{"compound": "cubic FeSrO3", "method": "PBE", "volume [Å³ per atom]": 11.5}
{"compound": "Pb6Sn2Se5Te2S", "space_group": "Pm", "method": "PBEsol", "volume [Å³ per atom]": 29.1}